DFT results

## AgCuVO3 (space group Pnna)
PBE+U results
net moment: 0.17 μB per atom

## Al2NP (space group Amm2)
rVV10 results
lowest optical phonon at the zone centre (negative if imaginary): -205.9 cm⁻¹